Within HSE06, an O vacancy (charge +1; the missing O was bonded to 1 Ga and 3 Zn; nearest metals Ga at 1.8 Å, Zn at 2.1 Å, Zn at 2.9 Å, Zn at 3.1 Å and Ga at 3.3 Å) in amorphous InGaZnO$_{4}$ cooled from the melt at 3 K/ps (remark: not checked against measurements; a learned potential made the glass; it may ionize in a larger cell) is found to have an energy of charge state q minus the mean energy of states q−1 and q+1 (q is never stable when positive) of 0.62 eV.